## 4H-SiC, Ti atom occupying a Si lattice site adjacent to a S atom occupying a C lattice site (Ti_Si–S_C), 4H polytype, charge 0, C3v symmetry, atom: the defect's S, with 3 Si and 1 Ti as neighbours
DFT (r2SCAN) results
on-site IFC along the stiffest principal axis (rest of the lattice fixed): 19.9 eV/Å²
middle eigenvalue of the on-site force-constant matrix with all other atoms held fixed: 19.5 eV/Å²
self-force constant along the softest principal axis with the rest of the lattice frozen: 18.3 eV/Å²

## bixbyite In2O3 (Ia-3, cubic), C atom occupying an O lattice site adjacent to a C atom occupying an O lattice site (C_O–C_O), charge +4, C1 symmetry, atom: the defect's C nearest to C, with 1 C, 3 In and 2 O as neighbours
DFT (r2SCAN) results
remark: further local modes may be missing
on-site IFC along the stiffest principal axis (rest of the lattice fixed): 44.2 eV/Å²
middle eigenvalue of the on-site force-constant matrix with all other atoms held fixed: 23.9 eV/Å²
self-force constant along the softest principal axis with the rest of the lattice frozen: 10.3 eV/Å²

## monoclinic HfO2 (P2_1/c, monoclinic), O vacancy adjacent to a Si atom occupying a Hf lattice site (V_O–Si_Hf), charge +2, at a 3-fold site of O and a 4-fold site of O, C1 symmetry, atom: the defect's Si, with 4 O as neighbours
DFT (r2SCAN) results
on-site IFC along the stiffest principal axis (rest of the lattice fixed): 36.6 eV/Å²
middle eigenvalue of the on-site force-constant matrix with all other atoms held fixed: 34.2 eV/Å²
self-force constant along the softest principal axis with the rest of the lattice frozen: 30.4 eV/Å²

## alpha-Al2O3, H at an interstitial site adjacent to a Mg atom occupying an Al lattice site (H_i–Mg_Al), charge 0, C1 symmetry, atom: the defect's H, with 1 O and 1 Mg as neighbours
DFT (r2SCAN) results
on-site IFC along the stiffest principal axis (rest of the lattice fixed): 33.2 eV/Å²
middle eigenvalue of the on-site force-constant matrix with all other atoms held fixed: 6.64 eV/Å²
self-force constant along the softest principal axis with the rest of the lattice frozen: 3.50 eV/Å²
decrease in harmonic zero-point energy on replacing hydrogen with deuterium: 94 meV